formula; space group; method; result
Cs2GeBrCl3; Imm2; r2SCAN+rVV10; ΔEf -1.70 eV per atom
Tl2Hg2ZnSe4; C2/c; r2SCAN, of the electrons alone, at long wavelengths; "n_max − n_min 0.241; index of refraction 3.068"
CdIn2Se4; R-3m; derived from a calculation of effective masses (r2SCAN on HSE06+D3's structure, without spin-orbit coupling); electron effective mass averaged in the layer plane from r2SCAN 0.11 m0
CaNi3Zn2; P6/mmm; r2SCAN; magnetization M 0.00 μB/atom